DFT results

Compound, Space group, System, Functional, Surface energy per unit area [J m-2]
Y5TeSe5, #12, "(100) facet, t_film = 12.2 Å", PBEsol, 1.31
Ti4Ru, R-3m, "(11-20) surface, 8.8 Å film", r2SCAN, 2.20